At the transition-state theory on r²SCAN+rVV10 level, the reaction O-H* + Ru(EtCp)2 → O-Ru(EtCp)* + EtCpH (Ru(EtCp)2 = bis(ethylcyclopentadienyl)ruthenium) at a full inhibitor layer of 1,3-diisopropylimidazol-2-ylidene (bound by IiPr + H* → C9H17N2*; 0.7 per nm²) on a-SiO2 (4.1 OH/nm²) (1.45 nm² cell, gas at 10 Pa) (remark: not checked against measurements; one patch of a glass that a learned potential made; the slab has a lower form; with estimated vibrations) shows a base-10 logarithm of the Arrhenius A factor for release of the gaseous product from the surface, in s⁻¹, at 250 °C of 18.2.